Si diffusion hop via O-Si⁴⁺-NH, with NH on the O site, in SiO$_{2}$/Si(001) interface model A (around site 19, ∠Si-O-Si = 144° and 155°) by PET-MAD (a learned potential) -> formation energy relative to the atom in crystalline Si 2.95 eV, energy change in the hop 0.654 eV
boron migrating through the Si⁰-Si³⁺-O linkage of a rough SiO$_{2}$/Si(001) interface (entry 19, with Si-Si distance 2.35 Å and Si-O-Si bond angle 140°) by PET-MAD (a learned potential) -> formation energy relative to the atom in crystalline Si 2.49 eV, migration barrier 2.00 eV
Ge hopping along Si⁰-Si²⁺-O at a Si(001)/SiO2 interface, model A (entry 38: Si-Si 2.34 Å, Si-O-Si 143°) by PET-MAD (a learned potential) -> formation energy relative to the atom in crystalline Si 4.81 eV, energy change in the hop 1.28 eV
Si diffusion step along Si(0)-Si(II)-O at the Si(001)-SiO$_{2}$ boundary strained by +0.3% (structure A, entry 4, 2.37 Å Si-Si bond, 126° Si-O-Si angle) by r²SCAN (CP2K, on a learned potential's structure, mesh: 2) -> formation energy relative to the atom in crystalline Si 4.24 eV, migration barrier 0.234 eV
Si hopping along Si¹⁺-C(for Si¹⁺)-O at a Si(110)/SiO2 interface, model D (entry 51: Si-Si 2.46 Å, Si-O-Si 149°) by HSE06 (CP2K, on relaxed structures) -> formation energy relative to the atom in crystalline Si 0.691 eV, energy change in the hop -2.73 eV
Pb jump along the O-Si⁴⁺-O unit at site 8, with Si-O-Si angles of 129° and 153°, in model A of the Si(110)/SiO$_{2}$ interface strained by +4.0% by HSE06 (CP2K, on relaxed structures) -> formation energy relative to the atom in crystalline Si 1.89 eV, energy change in the hop -0.703 eV
C migration along the O–Si⁴⁺–O path in a-SiO$_{2}$ containing an oxygen vacancy under -1.0% strain (around site 126, Si–O–Si angles 162° and 131°) by PET-MAD (a learned potential) -> formation energy relative to the atom in crystalline Si 3.50 eV, energy change in the hop -0.466 eV
P hopping along O-Si⁴⁺-O at a Si(110)/SiO2 interface, model C (around 28: Si-O-Si 142° and 130°) by PET-MAD (a learned potential) -> formation energy relative to the atom in crystalline Si 5.32 eV, energy change in the hop -1.25 eV
Si⁰–Si²⁺–O diffusion pathway for arsenic at the interface between (111) silicon and SiO$_{2}$ (model A, entry 8: Si–Si = 2.41 Å, Si–O–Si = 130°) by r²SCAN (CP2K, on a learned potential's structure) -> formation energy relative to the atom in crystalline Si 1.32 eV, energy change in the hop 1.29 eV
S migration along Si²⁺–O–Ge (Ge substituting for Si⁴⁺) at the Si(001)/SiO$_{2}$ interface (model A, across 15, ∠Si–O–Si = 142°) by HSE06 hybrid DFT -> formation energy relative to the atom in crystalline Si 1.15 eV, energy change in the hop -0.183 eV
S hopping along Si⁰-Si²⁺-O at a Si(110)/SiO2 interface, model C (entry 10: Si-Si 2.40 Å, Si-O-Si 135°) by HSE06 hybrid DFT -> formation energy relative to the atom in crystalline Si -1.26 eV, energy change in the hop 1.70 eV, migration barrier 2.78 eV